Hf5ZrN6(010) surface [C2/m] was studied in r²SCAN, where its γ_surf equals 1.6 J/m2. Sc3MgRu2 [P4/mmm] was studied in r²SCAN, where its elastic shear modulus equals 43 GPa and its elastic modulus equals 111 GPa. Y6Bi17VO36 [P1] was studied in r²SCAN, where its volume equals 17 Å³ per atom. LiCdBi(100) surface [Pnma] was studied in r2SCAN+rVV10, where its γ_surf equals 0.3 J/m2. Within r2SCAN+U+rVV10, PdSc4O8 [Cmmm] is found to have a ρ_calc of 4.92 g/cc and a decomposition energy ΔE_d (compound minus competing phases) of 527 meV/atom. Ho4Ni10In21 [C2/m] was studied in r²SCAN (remark: 4f moments left out), where its magnetization M equals 0.0 μB per atom. Cd3SiO5 [P4/nmm] was studied in r2SCAN+rVV10, where its B_0 equals 145 GPa. Within r²SCAN, Ni3GeS [Pmc21] is found to have a volume of 13 Å³ per atom. Sc16HfGe15O56 [R-3m] was studied in HSE, where its computed band-gap energy (incl. SOC) equals 5.47 eV. YRhO3 [Pnma] was studied in r2SCAN+rVV10, where its volume equals 11 Å³ per atom. Y4ZrN5 [I4/mmm] was studied in r²SCAN, where its formation energy per atom equals -2.0 eV per atom. The (011) surface of Ba3In4Bi4 [Immm] was studied in RPBE (remark: on (011), C next to Ba, O to Ba and Bi), where its E_a(CO2(g) dissociative adsorption, RPBE) equals 1.417 eV, its RPBE energy barrier for CO2 dissociation from the molecularly adsorbed state equals 1.56 eV and its RPBE transition-state energy for CO2 dissociation equals 1.42 eV. W2In(01-11) surface [P-3m1] was studied in r²SCAN (remark: on (01−11), next to W), where its E_a(N2(g) dissociative adsorption, r2SCAN) equals 0.22 eV and its r2SCAN final-state (FS) energy of N2 split into neighbouring adsorbates equals -2.52 eV. beta-TaON [P21/c] was studied in G0W0@r2SCAN (with r2SCAN's spin-orbit coupling added), where its computed minimum direct band gap (G0W0+SOC) equals 3.22 eV and its computed E_g,dir − E_g (G0W0+SOC) equals 0.17 eV. Within derived from the study of a defect (r2SCAN, against HSE06's band edges), and from the study of self-trapping (r2SCAN, with the carrier's self-interaction removed), Na3B5O8S [P2_1/c] is found to have a reaction energy for replacement of a hole by a proton of 0.25 eV. The As_Zn defect in ZnIn2SnAs4 [I-42m] was studied in the study of a defect in DD-RSH-CAM (with r2SCAN+rVV10's lattice and size correction), where its deepest defect level from the nearest band edge (DD-RSH-CAM) equals 0.20 eV.